Q: What does r2SCAN+rVV10 give for an N atom (bonded to 2 C and Sn; one of 3 alike) of intact adsorbed Sn(NMe2)4 on F-covered Si(100)-p(2×1) with all dimers doubly occupied (one F per dimer Si) (coverage 0.85 per nm²) (remark: at best metastable, as a reacted form is lower)?
A: The shortest N–C bond length is 1.45 angstrom, the max. N-C bond distance is 1.46 angstrom, the d_N-Sn is 2.01 angstrom and the height above the topmost non-hydrogen atom of the adsorbate-free surface is 2.6 angstrom.

Task: estimate the HSE06 on r2SCAN geometries result for V_Se at an undissociated perfect screw dislocation in ZnSe (zinc monoselenide) (space group F-43m, No. 216) (Burgers vector 1/2⟨110⟩, line along ⟨110⟩, lowest core structure found, one defect per 16.0 Å of line) (remark: not checked against measurements).
Answer: stable q (core site, EF − EV = Eg/2) 2 e, equilibrium charge state q in the bulk for EF = E_VBM + Eg/2 2 e, charge transition level ε(+2/0) at the dislocation core, relative to the bulk VBM 1.34 eV and ε(+2/0) − E_VBM in the bulk 1.40 eV

Q: What does HSE06 on r2SCAN geometries give for rhombohedral InGaZnO4 (R3m) with Br substituting for 6.25% of the O (3.1×10²¹ dopants per cm³) (crystal with Ga and Zn in separate layers, periodic array of neutral dopants, site beside 1 Ga and 3 Zn, at the undoped r2SCAN lattice, site symmetry 3m, no spin-orbit coupling) (remark: not checked against measurements; the structure may be peculiar to so small a cell; the Fermi level is uncertain)?
A: The EF − E_CBM is 1.871 eV.

Q: What does DD-RSH-CAM give for an interstitial Ar atom (Ar_i) in Al4Sb3As (space group P-43m, No. 215) (an ordered alloy) (remark: a lower state may be missing; this method missed its lab check)?
A: The single stable charge state of the dopant is 0.00 e.

Q: What does HISS give for a Ru-on-Cd substitution (Ru_Cd) in zinc-blende cadmium(II) telluride (net spin 3 μB at charge +1 and 4 μB at charge 0, in a metastable form at charge +1) (remark: a lower electronic state was found; one charge would lose its carrier to a band; from an extrapolated curve; such values missed their lab check)?
A: The lattice relaxation energy in charge state +1, starting from the relaxed structure of charge state 0 is 0.15 eV and the Huang–Rhys factor S for relaxation in charge state +1 from the geometry of charge state 0 is 18.

Q: What does r2SCAN+rVV10 with PBEsol's Born charges and ε∞ give for perovskite-type SrZrO3 in which yttrium replaces 1 of the zirconium atoms and fluorine replaces 1 of the oxygen atoms in 8 formula units (lowest arrangement found, stress-free, space group P1, pseudocubic axes a ≤ b ≤ c, single domain at 0 K and fixed strain) (remark: this method missed its lab check; the cell is polar, so this may be a frozen ferroelectric's response)?
A: The directionally averaged static relative permittivity εr is 32.0, the zero-frequency relative permittivity along a is 35.7, the static permittivity εb is 29.9 and the static relative permittivity along the c axis is 30.4.

Task: estimate the r2SCAN+rVV10 result for WS2 (tungsten(IV) sulfide) (space group P63/mmc, No. 194) (2H polytype, in tension along [10-10], other stresses relaxed).
Answer: dilatation at 1% applied strain in tension 0.6 %, dilatation at 2.5% applied strain in tension 1.6 %, dilatation at 5% applied strain in tension 3.1 %, dilatation at 7.5% applied strain in tension 4.6 %, dilatation at 10% applied strain in tension 6.0 % and dilatation at 12.5% applied strain in tension 7.5 %

Q: What does optB88-vdW//rev-vdW-DF2 give for the reaction Si2Cl6* → SiCl2SiCl3* + Cl* on Si-terminated tetragonal MoSi2(112) precovered with 4.8 I per nm² (1.24 nm² cell) (remark: the same calculation in rev-vdW-DF2 missed its lab check on clean surfaces' barriers; the barrier may be too high, as the path starts above the reactants' lowest state; the surface itself rearranges; the layer rearranges into a higher form than its reference, and a lower one may exist)?
A: The activation energy from the adsorbed reactant is 1.93 eV and the transition-state energy referenced to the vapour-phase reactant is 1.38 eV.

Q: What does rev-vdW-DF2 give for CH3OH* → CH3O* + H* on Ru(0001) precovered with 2.0 CH2CHCHCH2/nm² (1.02 nm² cell) (remark: this method missed its lab check on clean surfaces' barriers)?
A: The activation energy from the adsorbed reactant is 0.53 eV and the reverse barrier referenced to the products adsorbed separately is 1.13 eV.

Q: What does PBE0-D3(BJ) on r2SCAN+rVV10 geometries give for the reaction Si-N + CH3OH → Si-OCH3 + H-N of one molecule with one Si-N bond in a-Si2N2O (at one 1.73 Å bond picked for a low transition state, with the attacked Si bonded to 1 O and 3 N, and the leaving N to 3 Si at angles of 93° and 156° to the bond) (remark: a learned potential made the glass; the attacked bond doesn't fully break; a higher saddle may lie on the way)?
A: The calculated supercell bandgap at the Γ point in the transition state is 5.07 eV.

Q: What does LAK with a full core hole on r2SCAN geometries give for an O atom (neighbours Ga at 1.85 Å (which has 5 O), Ga at 1.87 Å (4 O), In at 2.19 Å (5 O)) in low-density amorphous InGaZnO4 (5.53 g/cm³) (defect-free, quenched sample 5, 1 eV broadening, energy scale calibrated to ZnO's measured peak) (remark: such values missed their lab check; a learned potential made the glass)?
A: The O K-edge onset energy (σ = 0.25 Mb) is 531.88 eV, the O K-edge absorption centroid position in the 528–548 eV window is 538.88 eV, the O K-edge XAS peak position (1st of 4 peaks) is 534.1 eV, the position of the 2nd of 4 oxygen K-edge absorption peaks is 537.2 eV, the O K-edge absorption peak energy (3rd of 4 peaks) is 541.8 eV and the photon energy of the 4th of 4 absorption maxima at the oxygen K edge is 544.7 eV.

Task: estimate the r2SCAN+rVV10//rev-vdW-DF2 result for EtCp adsorbed on Si-terminated NiSi2(111) precovered with 13.0 Si per nm² (1.15 nm² cell) (remark: the same calculation in rev-vdW-DF2 missed its lab check on clean surfaces).
Answer: reaction energy of formation from gaseous CH4 and gaseous H2 6.81 eV and coverage-induced change in adsorption energy from the clean surface (positive if weaker) -0.16 eV